Simulation summary

When NaTaN2 in R-3m (gap: HSE06, wavelength: 589, thickness: 500) is calculated with an independent-particle absorption spectrum (r2SCAN, shifted to HSE06's gap), the calculated absorption onset relative to the band gap is 0.65 eV, the RI at 589 nm is 2.94 and the Δn at 589 nm is 0.754.

We ran an independent-particle absorption spectrum (r2SCAN, shifted to HSE06's gap) on orthorhombic Al2GeO4 in Ama2, #40 (gap: HSE06, wavelength: 589, thickness: 500) and found that its calculated absorption onset relative to the band gap is 0.11 eV, its RI at 589 nm is 1.78 and its Δn at 589 nm is 0.103.

We ran r²SCAN on orthorhombic TiGeO4 in Cmmm, #65 (gap: own, wavelength: 589, thickness: 500) and found that its calculated absorption onset relative to the band gap is 0.71 eV, its calculated Kane parameter Ep for the transition across the lowest direct bandgap is 0.00 eV, its RI at 589 nm is 2.31 and its Δn at 589 nm is 0.172.

When Ga2TeS2 in I41md (gap: G0W0, wavelength: 589, thickness: 500) is calculated with an independent-particle absorption spectrum (r2SCAN, shifted to G0W0's gap), the calculated absorption onset relative to the band gap is 0.15 eV, the RI at 589 nm is 2.48 and the Δn at 589 nm is 0.013.

When CuAu-ordered In0.5Al0.5As in P-4m2, #115 is calculated with an independent-particle absorption spectrum (r2SCAN, shifted to HSE06's gap), the calculated absorption onset relative to the band gap is 0.06 eV, the Δn at 589 nm is 0.081 and the RI at 589 nm is 3.45.

When monoclinic chromium tantalum oxide CrTa2O6 in P2_1/c, #14 (gap: HSE06, wavelength: 193, thickness: 500) is calculated with an independent-particle absorption spectrum (r2SCAN+U, shifted to HSE06's gap), the calculated absorption onset relative to the band gap is 0.20 eV, the RI at 193 nm is 2.47 and the Δn at 193 nm is 0.274.

When orthorhombic ZnGeAsP in I2_12_12_1, #24 (gap: HSE06, wavelength: 589, thickness: 500) is calculated with an independent-particle absorption spectrum (r2SCAN, shifted to HSE06's gap), the calculated absorption onset relative to the band gap is 0.19 eV, the RI at 589 nm is 3.88 and the Δn at 589 nm is 0.055.

When monoclinic GeNb2O6 in C2/c, #15 is calculated with an independent-particle absorption spectrum (r2SCAN, shifted to G0W0's gap), the calculated absorption onset relative to the band gap is 0.06 eV, the Δn at 589 nm is 0.231 and the RI at 589 nm is 2.43.

We ran an independent-particle absorption spectrum (r2SCAN+rVV10, shifted to HSE06's gap) on monoclinic cesium aluminum sulfide CsAlS2 in C2/c, #15 and found that its calculated absorption onset relative to the band gap is 0.35 eV, its Δn at 589 nm is 0.064 and its RI at 589 nm is 1.96.

When tetragonal ordered Mg0.8Cd0.2Te in I-4, #82 is calculated with an independent-particle absorption spectrum (r2SCAN, shifted to G0W0's gap), the calculated absorption onset relative to the band gap is 0.02 eV, the Δn at 589 nm is 0.000 and the RI at 589 nm is 2.35.

We ran an independent-particle absorption spectrum (r2SCAN, shifted to HSE06's gap) on monoclinic SbSe2 in C2/m, #12 (gap: HSE06, wavelength: 589, thickness: 500) and found that its calculated absorption onset relative to the band gap is 0.18 eV, its RI at 589 nm is 4.65 and its Δn at 589 nm is 1.597.

We ran an independent-particle absorption spectrum (r2SCAN, shifted to HSE06's gap) on tetragonal rubidium magnesium hydride Rb3MgH5 in I4/mcm, #140 and found that its calculated absorption onset relative to the band gap is 0.12 eV, its Δn at 589 nm is 0.012 and its RI at 589 nm is 1.67.

When Rb3BiO3 in P213 is calculated with an independent-particle absorption spectrum (r2SCAN, shifted to HSE06's gap), the calculated absorption onset relative to the band gap is 0.00 eV, the Δn at 589 nm is 0.000 and the RI at 589 nm is 1.84.

We ran r²SCAN on monoclinic cesium hafnium oxide Cs4HfO4 in P2_1/c, #14 (gap: own, wavelength: 532, thickness: 500) and found that its calculated absorption onset relative to the band gap is 0.80 eV, its calculated Kane parameter Ep for the transition across the lowest direct bandgap is 0.00 eV, its RI at 532 nm is 1.86 and its Δn at 532 nm is 0.024.

When orthorhombic cobalt manganese oxide Co2Mn3O8 in Pmn2_1, #31 (gap: HSE06, wavelength: 589, thickness: 500) is calculated with an independent-particle absorption spectrum (r2SCAN+U, shifted to HSE06's gap), the calculated absorption onset relative to the band gap is 0.08 eV, the RI at 589 nm is 2.78 and the Δn at 589 nm is 0.260.

We ran r2SCAN+U on triclinic iron titanium oxide Fe7Ti3O15 in P-1, #2 (gap: own, wavelength: 589, thickness: 50) and found that its calculated absorption onset relative to the band gap is 0.08 eV, its calculated Kane parameter Ep for the transition across the lowest direct bandgap is 0.02 eV, its RI at 589 nm is 2.71 and its Δn at 589 nm is 0.226.